* Ga₂AlPS₃ (space group No. 8): MACE-MPA-0 (machine-learned potential) E_form -0.72 eV per atom
* Lu2NiO4 (space group Fmmm): r2SCAN mean atomic volume 11.4 Å³ per atom